Calculations on oxygen at an interstitial site (O_i) in Hf3GeN (Cmcm, #63) with DFT (r2SCAN) yield a binding energy of one added O atom of 3.86 eV, a volume that one added O atom takes up of 7.3 Å³ and a change of the cell's net moment with one O atom added of 0.00 μB.

With DFT (PBEsol), we obtain for niobium(II) sulfide (P-6m2, #187) (face: (0 0 1)) (remark: with most of the surface rearranged) a share of the equilibrium shape on {001} of 11.6 %.

Calculations on Al15Ca2Ba2 (R-3m, #166) with DFT (PBEsol) yield a density of 3.22 g/cm³ and a states at Fermi level of 0.54 per eV per atom.

With hybrid DFT (HSE06), we obtain for DyAsO4 (I41/amd) (remark: 4f levels left out) a calculated least direct gap of 6.12 eV.

Calculations on SrAg2SiSe4 (I-42m) with hybrid DFT (HSE06) yield a calculated least direct gap of 1.66 eV and a calculated band gap with spin-orbit coupling of 0.91 eV.

With DFT (r2SCAN), we obtain for Li3ScO3 (R-3) a formation energy of -2.66 eV per atom.

Calculations on Sn8PtPd16Hf7 (Fm-3m, #225) with DFT (r2SCAN) yield a volume of 17.5 Å³ per atom.

Calculations on La4N3F (Cmmm, #65) with DFT (r2SCAN) yield a volume of 18.3 Å³ per atom.

Calculations on TlSmF4 (Pnma) (start: HSE06) with GW (G0W0@HSE06) (remark: 4f levels left out) yield a calculated band gap of 6.46 eV.

With DFT (PBEsol), we obtain for the (10-13) surface of Zr2Ni3Si (P63/mmc) (no spin) a surface energy of 2.27 J/m².

With DFT (r2SCAN), we obtain for strontium metatantalate (Pbam, #55) a shear modulus of 64.9 GPa and a Young's modulus of 168 GPa.

Calculations on the Pb2Rb2Te3 (100) surface (Pnma, #62) with r2SCAN+rVV10 yield a surface energy of 0.34 J/m².

With DFT (r2SCAN), we obtain for the W2RbO6 (0001) surface (R3m, #160) a surface energy of 0.65 J/m².

With r2SCAN+rVV10, we obtain for Cs2AsCl5 (I4mm) a density of 3.23 g/cm³, an energy above competing phases of 36 meV/atom and a cohesive energy of 3.06 eV/atom.

With derived from a search for surface states (r2SCAN+rVV10), we obtain for ordered MgSnAs0.5P1.5 (C2, #5) (remark: may differ on a face or cut of like energy) a share of the crystal's semilocal gap that the face keeps of 74 %.

With r2SCAN+rVV10, we obtain for HfBaN2 (P4/nmm, #129) (remark: no self-trapped carrier was found) a hole self-trapping energy of 0.00 eV.